Relaxed structures from a DFT study of P on C's site at the C core of the basal 90° Shockley partial in SiC (P63mc)

They can include metastable forms and reference structures, such as a clean host or a free molecule. Learned potentials proposed many of the starting structures, and made any amorphous part.

The defect in the dipole's cell (C447PSi448, net moment 1 μB), relaxed in r2SCAN:
896
Lattice="19.5304 -20.1947 -1.4829 17.7455 20.1947 1.5496 0 0 12.3107" pbc="T T T"
C 6.985 -2.991 -0.053
Si 5.305 -2.258 -0.072
C 19.095 -17.969 -0.023
Si 20.893 -17.344 -0.017
C 15.688 -15.424 -0.011
C 20.98 -15.45 0.001
Si 17.462 -14.801 -0.003
Si 22.773 -14.825 0.01
C 17.499 -12.908 0.016
C 22.814 -12.92 0.03
Si 15.737 -12.277 0.015
Si 21.041 -12.286 0.026
C 10.429 -10.416 0.021
C 15.737 -10.397 0.031
C 21.052 -10.391 0.041
Si 13.964 -9.78 0.03
Si 19.273 -9.761 0.04
C 8.647 -7.954 0.008
C 13.943 -7.902 0.045
Si 10.42 -7.361 0.034
C 31.809 -5.317 0.029
Si 6.921 -4.862 -0.019
Si 28.179 -4.576 0.036
C 33.729 -2.812 -0.002
C 28.168 -2.602 0.002
Si 31.962 -2.15 -0.02
Si 26.388 -12.313 0.05
C 26.399 -10.396 0.054
Si 24.619 -9.748 0.051
C 19.252 -7.864 0.056
C 24.616 -7.831 0.064
C 29.972 -7.825 0.052
Si 15.699 -7.259 0.053
Si 21.024 -7.232 0.063
Si 26.399 -7.178 0.066
C 10.411 -5.511 0.054
C 15.648 -5.375 0.074
C 20.972 -5.34 0.082
C 26.384 -5.257 0.08
Si 12.137 -4.82 0.072
Si 17.397 -4.728 0.081
Si 22.741 -4.694 0.092
C 12.077 -2.931 0.11
C 17.285 -2.835 0.102
C 22.626 -2.8 0.12
Si 10.31 -2.407 0.142
Si 15.491 -2.219 0.107
Si 20.801 -2.187 0.111
Si 26.227 -2.076 0.131
C 15.279 -0.332 0.134
C 20.589 -0.304 0.129
Si 18.788 0.324 0.114
Si 13.461 0.283 0.18
Si 24.053 0.369 0.192
C 25.845 -0.221 0.299
C 9.883 -0.575 0.474
C 8.294 -0.554 1.135
C 29.617 -0.195 1.304
C 2.904 -0.319 1.442
Si 4.727 0.294 1.414
Si 31.406 0.386 1.427
Si 18.239 -17.332 1.516
C 23.654 -15.47 1.546
C 18.326 -15.44 1.534
Si 14.833 -14.777 1.531
Si 20.108 -14.811 1.541
Si 7.765 -7.354 1.542
C 7.776 -5.499 1.528
C 4.42 -2.879 1.474
C 30.995 -2.759 1.532
Si 7.881 -2.392 1.459
Si 2.697 -2.215 1.472
Si 34.66 -2.186 1.533
Si 29.206 -2.051 1.501
C 34.866 -0.292 1.498
Si 36.666 0.333 1.516
C 4.927 2.186 1.457
C 31.584 2.275 1.5
Si 6.769 2.772 1.468
Si 33.357 2.882 1.516
Si 28.167 3.02 1.525
C 6.817 4.68 1.508
C 28.18 4.869 1.541
Si 29.949 5.451 1.539
C 12.207 9.78 1.549
Si 10.429 10.439 1.543
C 15.797 12.31 1.532
C 21.095 12.281 1.539
Si 17.581 12.931 1.531
Si 22.866 12.883 1.541
Si 12.24 12.975 1.529
C 17.637 14.823 1.513
C 22.898 14.758 1.523
Si 19.426 15.45 1.512
Si 14.094 15.485 1.507
C 19.537 17.346 1.49
Si 17.795 17.994 1.484
C 14.858 -12.894 1.55
C 20.15 -12.912 1.56
C 25.488 -12.946 1.583
Si 13.093 -12.273 1.55
Si 18.383 -12.283 1.559
Si 23.712 -12.295 1.574
C 13.089 -10.407 1.565
C 18.389 -10.394 1.575
C 23.726 -10.39 1.586
Si 11.314 -9.809 1.563
Si 16.615 -9.765 1.573
Si 21.943 -9.755 1.584
Si 27.291 -9.746 1.596
C 11.304 -7.947 1.571
C 16.591 -7.876 1.589
C 21.929 -7.851 1.6
C 27.295 -7.819 1.602
Si 13.056 -7.299 1.584
Si 18.355 -7.244 1.597
Si 23.708 -7.21 1.606
Si 29.078 -7.171 1.59
C 13.022 -5.425 1.605
C 18.3 -5.356 1.616
C 23.667 -5.311 1.625
C 29.091 -5.236 1.577
Si 9.539 -4.921 1.595
Si 14.756 -4.753 1.616
Si 20.059 -4.715 1.625
Si 30.921 -4.66 1.565
Si 25.447 -4.646 1.629
C 9.552 -3.092 1.649
C 14.659 -2.859 1.641
C 19.944 -2.822 1.646
Si 18.139 -2.202 1.641
C 10.518 2.088 1.637
C 15.955 2.205 1.632
C 21.256 2.229 1.639
C 26.432 2.389 1.637
Si 12.315 2.774 1.631
Si 17.715 2.841 1.628
Si 22.992 2.877 1.641
C 12.243 4.676 1.594
C 17.623 4.729 1.604
C 22.925 4.761 1.608
Si 8.624 5.294 1.563
Si 14.027 5.336 1.595
Si 19.386 5.367 1.603
Si 24.667 5.431 1.595
C 8.636 7.223 1.554
C 13.995 7.243 1.574
C 19.343 7.259 1.582
C 24.645 7.301 1.577
C 29.955 7.32 1.558
Si 12.206 7.867 1.566
Si 17.562 7.882 1.576
Si 22.871 7.894 1.579
Si 28.181 7.921 1.561
C 17.551 9.772 1.557
C 22.856 9.765 1.564
Si 15.777 10.409 1.551
Si 21.088 10.396 1.558
Si 26.397 10.378 1.566
C 25.354 -2.747 1.666
Si 12.875 -2.26 1.658
Si 23.492 -2.158 1.665
C 12.599 -0.373 1.731
C 17.945 -0.316 1.652
C 23.226 -0.279 1.716
Si 16.142 0.312 1.657
Si 21.429 0.338 1.674
Si 10.714 0.187 1.895
Si 26.625 0.544 1.881
Si 7.497 0.207 2.802
Si 28.831 0.548 2.807
C 5.615 -0.36 2.91
C 7.009 -2.976 3.011
Si 5.327 -2.253 2.998
C 32.229 -0.263 2.981
Si 2.055 0.321 2.984
Si 34.025 0.349 3.029
C 7.691 2.106 2.989
C 2.233 2.214 3
C 29.008 2.395 3.043
Si 4.051 2.827 3.002
Si 30.766 2.943 3.047
Si 5.929 5.33 3.049
C 14.97 14.841 3.05
Si 16.771 15.465 3.048
C 16.883 17.362 3.027
C 19.096 -17.969 3.053
Si 20.895 -17.344 3.057
C 15.688 -15.424 3.067
C 20.981 -15.45 3.077
Si 17.461 -14.801 3.075
Si 22.774 -14.827 3.086
C 17.499 -12.908 3.094
C 22.814 -12.921 3.107
Si 15.737 -12.277 3.093
Si 21.041 -12.287 3.103
Si 26.389 -12.314 3.127
C 10.43 -10.417 3.099
C 15.737 -10.397 3.108
C 21.053 -10.391 3.119
C 26.399 -10.396 3.131
Si 13.965 -9.78 3.107
Si 19.273 -9.761 3.118
Si 24.619 -9.748 3.129
C 8.649 -7.954 3.085
C 13.944 -7.902 3.12
C 19.252 -7.864 3.134
C 24.616 -7.831 3.142
C 29.972 -7.825 3.13
Si 10.422 -7.36 3.11
Si 15.7 -7.26 3.13
Si 21.024 -7.232 3.141
Si 26.399 -7.178 3.144
C 10.416 -5.512 3.127
C 15.651 -5.377 3.149
C 31.809 -5.317 3.107
Si 6.932 -4.851 3.054
Si 12.143 -4.821 3.148
Si 28.178 -4.576 3.114
C 33.728 -2.812 3.076
C 28.168 -2.602 3.08
Si 31.961 -2.15 3.058
C 34.2 2.24 3.054
Si 9.556 2.698 3.132
C 9.532 4.632 3.112
C 14.946 4.716 3.139
C 20.282 4.738 3.147
C 25.548 4.832 3.135
C 30.812 4.816 3.073
Si 11.325 5.302 3.125
Si 16.719 5.358 3.138
Si 22.036 5.382 3.143
Si 27.302 5.466 3.09
C 11.313 7.224 3.106
C 16.676 7.255 3.118
C 21.999 7.267 3.121
C 27.296 7.326 3.099
Si 9.531 7.869 3.093
Si 14.889 7.876 3.111
Si 20.223 7.884 3.118
Si 25.521 7.912 3.112
C 9.537 9.791 3.083
C 14.883 9.775 3.092
C 20.208 9.767 3.1
C 25.511 9.772 3.106
Si 13.105 10.418 3.086
Si 18.438 10.404 3.093
Si 23.737 10.385 3.101
C 13.125 12.329 3.071
C 18.455 12.299 3.074
C 23.738 12.257 3.084
Si 14.917 12.945 3.068
Si 20.231 12.917 3.074
C 20.282 14.805 3.055
Si 22.061 15.42 3.055
C 20.972 -5.34 3.16
C 26.384 -5.257 3.158
Si 17.399 -4.729 3.158
Si 22.741 -4.694 3.169
C 12.092 -2.936 3.184
C 17.291 -2.837 3.177
C 22.626 -2.8 3.198
Si 10.326 -2.41 3.21
Si 15.501 -2.219 3.179
Si 20.802 -2.188 3.189
Si 26.227 -2.076 3.209
C 15.303 -0.332 3.193
C 20.589 -0.304 3.208
Si 13.492 0.283 3.221
Si 18.788 0.323 3.193
C 13.269 2.176 3.171
C 18.616 2.216 3.172
C 23.87 2.259 3.187
Si 15.037 2.825 3.165
Si 20.365 2.852 3.173
Si 25.572 2.97 3.173
Si 24.052 0.369 3.27
C 25.844 -0.221 3.377
C 9.921 -0.577 3.494
C 8.333 -0.557 4.226
C 29.617 -0.195 4.382
C 4.429 -2.876 4.544
Si 7.9 -2.387 4.536
Si 2.705 -2.213 4.544
C 2.919 -0.318 4.508
Si 4.758 0.29 4.477
Si 31.406 0.386 4.506
C 4.939 2.183 4.529
Si 6.786 2.753 4.543
C 17.99 19.891 4.536
Si 18.24 -17.333 4.592
C 23.656 -15.473 4.62
C 18.326 -15.441 4.611
Si 14.833 -14.777 4.608
Si 20.109 -14.812 4.618
C 14.858 -12.894 4.628
C 20.151 -12.913 4.638
Si 13.093 -12.273 4.628
Si 18.383 -12.283 4.636
C 13.09 -10.407 4.642
Si 11.315 -9.809 4.64
C 11.305 -7.949 4.647
Si 7.766 -7.351 4.618
C 7.78 -5.496 4.603
Si 30.921 -4.66 4.643
C 30.994 -2.759 4.61
Si 34.661 -2.186 4.609
Si 29.206 -2.051 4.579
C 34.867 -0.292 4.572
Si 36.669 0.333 4.588
C 31.584 2.275 4.578
Si 33.357 2.882 4.594
Si 28.167 3.021 4.603
C 6.824 4.67 4.584
C 28.18 4.869 4.618
Si 8.628 5.292 4.635
Si 29.949 5.45 4.617
C 8.637 7.223 4.63
C 29.955 7.319 4.636
Si 12.208 7.868 4.643
Si 28.181 7.92 4.639
C 12.208 9.781 4.627
C 17.551 9.772 4.635
C 22.857 9.766 4.642
Si 10.43 10.44 4.621
Si 15.777 10.41 4.628
Si 21.089 10.397 4.635
Si 26.398 10.379 4.644
C 15.798 12.311 4.61
C 21.098 12.283 4.616
Si 17.582 12.932 4.609
Si 22.87 12.887 4.618
Si 12.24 12.975 4.607
C 17.638 14.824 4.59
C 22.906 14.763 4.599
Si 14.094 15.485 4.585
Si 19.428 15.451 4.589
C 19.541 17.347 4.564
Si 17.799 17.995 4.56
C 25.489 -12.947 4.659
Si 23.713 -12.297 4.65
C 18.389 -10.394 4.652
C 23.726 -10.39 4.664
Si 16.615 -9.766 4.651
Si 21.943 -9.756 4.662
Si 27.291 -9.747 4.673
C 16.59 -7.876 4.667
C 21.929 -7.852 4.678
C 27.296 -7.819 4.68
Si 13.057 -7.301 4.66
Si 18.355 -7.244 4.675
Si 23.708 -7.211 4.684
Si 29.078 -7.171 4.668
C 13.027 -5.429 4.68
C 18.3 -5.356 4.694
C 23.667 -5.312 4.703
C 29.091 -5.236 4.655
Si 9.545 -4.921 4.666
Si 14.761 -4.755 4.692
Si 20.059 -4.715 4.703
Si 25.446 -4.646 4.707
C 9.565 -3.097 4.714
C 14.673 -2.863 4.716
C 19.943 -2.822 4.725
C 25.354 -2.747 4.744
Si 12.896 -2.262 4.725
Si 18.138 -2.202 4.72
Si 23.491 -2.158 4.743
C 17.942 -0.316 4.732
Si 16.137 0.311 4.733
C 10.545 2.095 4.689
C 15.953 2.204 4.71
C 21.255 2.229 4.718
C 26.432 2.389 4.715
Si 12.327 2.783 4.698
Si 17.713 2.84 4.706
Si 22.992 2.877 4.72
C 12.251 4.683 4.669
C 17.623 4.729 4.682
C 22.925 4.761 4.686
Si 14.032 5.339 4.672
Si 19.386 5.367 4.681
Si 24.667 5.431 4.673
C 13.997 7.245 4.652
C 19.343 7.259 4.659
C 24.645 7.301 4.655
Si 17.563 7.882 4.654
Si 22.871 7.894 4.657
C 12.683 -0.372 4.759
C 23.225 -0.279 4.795
Si 10.847 0.194 4.847
Si 21.427 0.338 4.753
Si 26.625 0.544 4.959
Si 7.563 0.183 5.943
Si 28.831 0.549 5.885
C 5.609 -0.359 5.983
Si 2.053 0.32 6.048
C 19.097 -17.971 6.129
Si 20.896 -17.347 6.132
C 15.688 -15.425 6.144
Si 6.933 -4.846 6.126
C 7.012 -2.973 6.083
Si 5.33 -2.245 6.069
Si 31.962 -2.15 6.136
C 32.23 -0.263 6.058
Si 34.027 0.349 6.106
C 7.711 2.099 6.074
C 2.234 2.212 6.073
C 34.201 2.239 6.131
C 29.008 2.395 6.121
Si 4.053 2.823 6.071
Si 30.766 2.943 6.124
Si 5.931 5.328 6.12
C 13.125 12.329 6.148
Si 14.917 12.945 6.145
C 14.971 14.841 6.127
C 20.285 14.807 6.131
Si 22.065 15.424 6.129
Si 16.772 15.465 6.125
C 16.884 17.362 6.102
C 20.982 -15.452 6.154
Si 17.462 -14.802 6.152
Si 22.775 -14.829 6.162
C 17.5 -12.908 6.171
C 22.815 -12.923 6.184
Si 15.737 -12.277 6.17
Si 21.042 -12.288 6.181
Si 26.39 -12.317 6.203
C 10.43 -10.416 6.177
C 15.738 -10.397 6.186
C 21.053 -10.392 6.197
C 26.4 -10.398 6.209
Si 13.965 -9.781 6.184
Si 19.273 -9.761 6.195
Si 24.62 -9.749 6.206
C 8.648 -7.953 6.162
C 13.944 -7.903 6.199
C 19.252 -7.864 6.212
C 24.616 -7.832 6.22
C 29.972 -7.825 6.207
Si 10.423 -7.363 6.185
Si 15.699 -7.26 6.209
Si 21.024 -7.232 6.219
Si 26.399 -7.178 6.222
C 10.42 -5.518 6.199
C 15.65 -5.376 6.229
C 20.971 -5.34 6.238
C 26.383 -5.257 6.235
C 31.809 -5.317 6.185
Si 12.148 -4.824 6.221
Si 17.399 -4.729 6.236
Si 22.74 -4.694 6.247
Si 28.178 -4.576 6.192
C 33.729 -2.812 6.153
C 28.168 -2.602 6.157
Si 9.564 2.703 6.183
Si 15.036 2.824 6.244
C 9.536 4.635 6.181
C 14.946 4.716 6.217
C 20.281 4.738 6.225
C 25.548 4.832 6.213
C 30.812 4.816 6.151
Si 11.328 5.305 6.198
Si 16.719 5.357 6.216
Si 22.035 5.382 6.221
Si 27.302 5.466 6.168
C 11.314 7.226 6.183
C 16.676 7.255 6.195
C 21.999 7.267 6.199
C 27.296 7.326 6.177
Si 9.532 7.866 6.17
Si 14.89 7.878 6.188
Si 20.223 7.885 6.195
Si 25.521 7.912 6.19
C 9.537 9.789 6.161
C 14.884 9.776 6.17
C 20.208 9.768 6.177
C 25.511 9.772 6.183
Si 13.105 10.418 6.164
Si 18.439 10.405 6.171
Si 23.738 10.386 6.178
C 18.456 12.3 6.151
C 23.739 12.258 6.161
Si 20.232 12.919 6.151
C 12.105 -2.947 6.254
C 17.29 -2.836 6.258
C 22.625 -2.8 6.277
Si 10.344 -2.386 6.251
Si 15.498 -2.22 6.259
Si 20.8 -2.188 6.268
Si 26.227 -2.076 6.286
C 15.295 -0.333 6.28
C 20.586 -0.304 6.287
Si 13.485 0.283 6.298
Si 18.783 0.323 6.273
Si 24.052 0.369 6.348
C 13.265 2.178 6.251
C 18.613 2.216 6.251
C 23.87 2.259 6.265
Si 20.364 2.852 6.251
Si 25.572 2.97 6.251
C 10.192 -0.564 6.353
C 25.844 -0.221 6.455
C 7.967 -0.557 7.544
C 29.618 -0.195 7.459
Si 4.714 0.285 7.537
C 4.423 -2.878 7.618
Si 7.848 -2.38 7.639
Si 2.698 -2.215 7.617
C 2.893 -0.321 7.578
C 34.869 -0.292 7.649
Si 31.407 0.386 7.583
C 4.931 2.178 7.604
Si 6.778 2.76 7.611
C 19.543 17.347 7.636
Si 17.8 17.995 7.634
C 17.989 19.891 7.607
Si 18.241 -17.334 7.67
C 23.655 -15.473 7.698
C 18.327 -15.442 7.689
Si 14.833 -14.777 7.686
Si 20.109 -14.813 7.695
C 14.857 -12.894 7.706
C 20.151 -12.914 7.715
C 25.488 -12.946 7.736
Si 13.092 -12.272 7.706
Si 18.383 -12.284 7.714
Si 23.712 -12.296 7.727
C 13.089 -10.406 7.72
C 18.389 -10.394 7.73
C 23.726 -10.39 7.741
Si 11.314 -9.807 7.719
Si 16.615 -9.766 7.729
Si 21.943 -9.756 7.739
C 11.303 -7.945 7.728
C 16.59 -7.876 7.746
Si 7.763 -7.353 7.694
Si 13.057 -7.304 7.739
Si 29.078 -7.171 7.745
C 7.771 -5.499 7.68
C 29.091 -5.237 7.733
Si 9.532 -4.929 7.721
Si 30.921 -4.66 7.721
C 9.538 -3.096 7.747
C 30.995 -2.759 7.688
Si 34.662 -2.186 7.686
Si 29.206 -2.051 7.657
Si 36.671 0.332 7.664
C 31.584 2.275 7.656
Si 33.358 2.882 7.671
Si 28.167 3.021 7.681
C 6.821 4.672 7.658
C 12.251 4.69 7.748
C 28.18 4.869 7.696
Si 8.629 5.282 7.709
Si 29.949 5.451 7.695
C 8.638 7.217 7.708
C 13.998 7.247 7.73
C 19.343 7.259 7.737
C 24.645 7.301 7.732
C 29.955 7.32 7.714
Si 12.207 7.867 7.721
Si 17.563 7.882 7.732
Si 22.871 7.894 7.734
Si 28.181 7.921 7.717
C 12.207 9.78 7.705
C 17.551 9.772 7.713
C 22.857 9.766 7.719
Si 10.43 10.439 7.699
Si 15.777 10.41 7.706
Si 21.089 10.398 7.713
Si 26.398 10.379 7.721
C 15.798 12.311 7.687
C 21.098 12.284 7.694
Si 17.582 12.932 7.686
Si 22.87 12.889 7.695
Si 12.24 12.975 7.685
C 17.639 14.824 7.667
C 22.906 14.765 7.674
Si 14.094 15.485 7.662
Si 19.428 15.451 7.664
Si 27.291 -9.748 7.751
C 21.929 -7.852 7.755
C 27.296 -7.82 7.757
Si 18.354 -7.244 7.753
Si 23.708 -7.211 7.761
C 13.026 -5.432 7.759
C 18.299 -5.356 7.773
C 23.667 -5.312 7.78
Si 14.759 -4.753 7.77
Si 20.058 -4.715 7.781
Si 25.446 -4.646 7.785
C 14.662 -2.858 7.797
C 19.941 -2.821 7.804
C 25.354 -2.747 7.822
Si 12.881 -2.258 7.796
Si 18.134 -2.201 7.8
Si 23.491 -2.157 7.82
C 17.934 -0.316 7.814
Si 10.813 0.274 7.776
Si 16.124 0.311 7.821
Si 21.426 0.338 7.831
C 10.537 2.138 7.75
C 15.948 2.205 7.791
C 21.255 2.229 7.795
C 26.432 2.389 7.792
Si 12.329 2.798 7.776
Si 17.71 2.839 7.786
Si 22.992 2.877 7.797
C 17.622 4.728 7.76
C 22.925 4.761 7.764
Si 14.032 5.343 7.75
Si 19.385 5.366 7.759
Si 24.667 5.431 7.75
C 12.641 -0.363 7.869
C 23.225 -0.279 7.872
Si 26.626 0.544 8.036
Si 7.239 0.222 9.019
Si 28.831 0.549 8.963
C 5.452 -0.36 9.11
C 32.231 -0.263 9.136
Si 2.049 0.318 9.133
C 19.097 -17.971 9.208
Si 20.895 -17.347 9.213
C 20.982 -15.452 9.232
C 15.688 -15.425 9.222
Si 17.462 -14.802 9.23
Si 22.775 -14.828 9.24
C 17.5 -12.908 9.249
Si 15.737 -12.277 9.248
C 8.646 -7.951 9.24
Si 6.92 -4.864 9.21
C 6.979 -3.001 9.176
C 33.729 -2.812 9.231
C 28.168 -2.602 9.235
Si 5.293 -2.261 9.16
Si 31.963 -2.15 9.213
Si 34.029 0.349 9.183
C 7.645 2.102 9.165
C 2.232 2.21 9.152
C 34.202 2.239 9.209
C 29.008 2.395 9.198
Si 4.048 2.822 9.15
Si 30.767 2.943 9.202
C 30.812 4.817 9.229
Si 5.929 5.331 9.197
Si 27.302 5.466 9.246
Si 9.531 7.865 9.248
C 9.537 9.788 9.238
C 14.883 9.775 9.248
Si 13.105 10.418 9.242
Si 18.438 10.405 9.248
C 13.125 12.329 9.226
C 18.455 12.299 9.229
C 23.736 12.257 9.239
Si 14.918 12.945 9.223
Si 20.231 12.918 9.228
C 14.971 14.841 9.204
C 20.282 14.806 9.208
Si 22.063 15.422 9.205
Si 16.773 15.465 9.202
C 16.886 17.362 9.178
C 22.815 -12.922 9.261
Si 21.042 -12.287 9.258
Si 26.388 -12.316 9.282
C 10.429 -10.416 9.255
C 15.737 -10.397 9.264
C 21.053 -10.391 9.274
C 26.399 -10.398 9.287
Si 13.964 -9.78 9.263
Si 19.273 -9.761 9.273
Si 24.619 -9.749 9.284
C 13.943 -7.902 9.278
C 19.252 -7.864 9.289
C 24.616 -7.832 9.297
C 29.972 -7.825 9.285
Si 10.418 -7.354 9.264
Si 15.698 -7.259 9.287
Si 21.024 -7.232 9.296
Si 26.399 -7.178 9.299
C 10.407 -5.496 9.281
C 15.647 -5.374 9.308
C 20.971 -5.34 9.316
C 26.384 -5.257 9.313
C 31.809 -5.317 9.262
Si 12.153 -4.838 9.3
Si 17.396 -4.727 9.315
Si 22.74 -4.694 9.325
Si 28.179 -4.576 9.27
C 12.102 -2.948 9.335
C 17.283 -2.834 9.337
Si 10.32 -2.582 9.319
Si 15.488 -2.216 9.341
Si 20.8 -2.187 9.346
C 13.251 2.183 9.336
C 18.613 2.216 9.328
C 23.871 2.26 9.342
Si 9.541 2.674 9.278
Si 15.03 2.824 9.325
Si 20.364 2.852 9.329
Si 25.573 2.971 9.329
C 9.528 4.615 9.268
C 14.943 4.715 9.296
C 20.281 4.738 9.302
C 25.548 4.832 9.29
Si 11.323 5.298 9.279
Si 16.717 5.357 9.294
Si 22.035 5.382 9.298
C 11.311 7.221 9.261
C 16.675 7.255 9.273
C 21.998 7.267 9.276
C 27.296 7.327 9.254
Si 14.889 7.878 9.267
Si 20.223 7.884 9.273
Si 25.521 7.912 9.267
C 20.208 9.767 9.254
C 25.511 9.773 9.261
Si 23.737 10.385 9.255
C 22.625 -2.8 9.354
Si 26.227 -2.076 9.364
C 15.269 -0.329 9.369
C 20.586 -0.304 9.365
Si 13.444 0.293 9.401
Si 18.782 0.324 9.351
Si 24.052 0.369 9.425
C 25.845 -0.221 9.532
P 9.713 -0.491 9.585
C 8.054 -0.552 10.463
C 29.618 -0.195 10.537
Si 18.241 -17.333 10.749
C 4.411 -2.883 10.709
Si 7.831 -2.417 10.706
Si 2.688 -2.217 10.706
Si 29.207 -2.051 10.734
C 2.87 -0.32 10.685
C 34.869 -0.292 10.729
Si 4.671 0.295 10.663
Si 36.67 0.332 10.745
Si 31.407 0.386 10.66
C 4.915 2.186 10.695
C 31.584 2.274 10.733
Si 6.757 2.779 10.702
Si 33.358 2.882 10.749
C 6.813 4.683 10.741
C 17.638 14.824 10.745
Si 14.095 15.485 10.74
Si 19.428 15.451 10.742
C 19.542 17.348 10.716
Si 17.799 17.994 10.713
C 17.987 19.89 10.688
C 23.652 -15.468 10.78
C 18.327 -15.441 10.766
Si 14.833 -14.777 10.764
Si 20.109 -14.812 10.774
C 14.857 -12.894 10.783
C 20.151 -12.913 10.793
C 25.487 -12.943 10.816
Si 13.092 -12.272 10.783
Si 18.383 -12.283 10.791
Si 23.711 -12.295 10.806
C 13.088 -10.405 10.798
C 18.389 -10.394 10.808
C 23.725 -10.389 10.819
Si 11.313 -9.806 10.795
Si 16.615 -9.765 10.807
Si 21.943 -9.755 10.817
Si 27.291 -9.747 10.829
C 11.301 -7.943 10.803
C 16.59 -7.875 10.823
C 21.929 -7.851 10.833
C 27.295 -7.819 10.835
Si 7.762 -7.357 10.775
Si 13.056 -7.302 10.819
Si 18.354 -7.243 10.83
Si 23.708 -7.211 10.839
Si 29.078 -7.171 10.823
C 7.768 -5.503 10.763
C 13.022 -5.427 10.842
C 18.299 -5.355 10.85
C 29.091 -5.236 10.81
Si 9.527 -4.931 10.835
Si 30.922 -4.66 10.798
C 30.995 -2.759 10.765
Si 34.661 -2.186 10.765
Si 28.167 3.021 10.758
C 12.245 4.685 10.829
C 17.622 4.728 10.838
C 22.925 4.761 10.841
C 28.18 4.869 10.774
Si 8.624 5.285 10.791
Si 14.029 5.34 10.828
Si 19.385 5.367 10.836
Si 24.667 5.431 10.828
Si 29.949 5.451 10.773
C 8.637 7.218 10.786
C 13.996 7.245 10.807
C 19.343 7.259 10.815
C 24.645 7.301 10.81
C 29.955 7.32 10.791
Si 12.206 7.866 10.799
Si 17.562 7.882 10.809
Si 22.871 7.894 10.812
Si 28.181 7.921 10.795
C 12.207 9.779 10.782
C 17.551 9.772 10.79
C 22.856 9.765 10.796
Si 10.429 10.439 10.776
Si 15.777 10.409 10.784
Si 21.088 10.396 10.791
Si 26.397 10.38 10.799
C 15.798 12.31 10.765
C 21.095 12.281 10.772
Si 17.581 12.932 10.764
Si 22.865 12.883 10.773
Si 12.24 12.975 10.762
C 22.896 14.757 10.754
C 23.667 -5.311 10.858
Si 14.756 -4.752 10.85
Si 20.058 -4.714 10.858
Si 25.447 -4.646 10.862
C 9.528 -3.091 10.886
C 14.652 -2.857 10.877
C 19.941 -2.821 10.881
C 25.354 -2.747 10.899
Si 12.867 -2.262 10.894
Si 18.134 -2.201 10.877
Si 23.492 -2.157 10.898
C 17.934 -0.315 10.89
C 23.226 -0.279 10.949
Si 16.124 0.312 10.897
Si 21.429 0.339 10.907
C 10.525 2.12 10.892
C 15.948 2.205 10.868
C 21.256 2.23 10.872
C 26.432 2.389 10.87
Si 12.321 2.791 10.868
Si 17.711 2.84 10.863
Si 22.992 2.877 10.874
C 12.602 -0.372 10.978
Si 26.626 0.544 11.114
Si 10.783 0.258 11.255
Si 28.831 0.549 12.04
Si 7.399 0.219 12.067
C 5.556 -0.359 12.167
C 32.231 -0.263 12.214
Si 2.037 0.321 12.225
C 7.666 2.111 12.229
C 2.227 2.214 12.236
Si 4.042 2.831 12.237
Si 34.028 0.349 12.262
C 34.201 2.239 12.287
C 29.008 2.395 12.276
Si 30.767 2.943 12.279
C 30.812 4.817 12.306
Si 5.926 5.337 12.281
Si 27.302 5.466 12.323
C 11.312 7.223 12.34
C 27.296 7.326 12.332
Si 9.53 7.866 12.326
Si 14.888 7.876 12.344
Si 25.521 7.912 12.345
C 9.537 9.789 12.316
C 14.883 9.774 12.326
C 20.207 9.767 12.332
C 25.511 9.773 12.339
Si 13.105 10.418 12.319
Si 18.438 10.404 12.326
Si 23.736 10.384 12.333
C 13.125 12.329 12.304
C 18.454 12.299 12.307
C 23.735 12.255 12.317
Si 14.917 12.945 12.301
Si 20.229 12.916 12.307
C 14.971 14.841 12.282
C 20.279 14.804 12.287
Si 22.057 15.417 12.288
Si 16.772 15.465 12.28
C 16.886 17.362 12.258
C 13.259 2.175 12.414
C 18.616 2.216 12.404
C 23.871 2.26 12.42
Si 9.535 2.707 12.38
Si 15.034 2.824 12.403
Si 20.366 2.853 12.406
Si 25.573 2.97 12.406
C 9.525 4.634 12.351
C 14.943 4.714 12.373
C 20.282 4.738 12.38
C 25.548 4.832 12.368
Si 11.322 5.301 12.36
Si 16.717 5.357 12.372
Si 22.036 5.382 12.376
C 16.675 7.254 12.351
C 21.999 7.267 12.354
Si 20.223 7.884 12.351
C 17.98 19.891 13.774
